Simulation summary

1. Ge₂N₃Na (#36): an optimally tuned hybrid (PBE-based) tuned short-range Hartree–Fock exchange fraction 23.8 %, mean-square spread of the Wannier orbital chosen for optimal tuning 1.46 Å²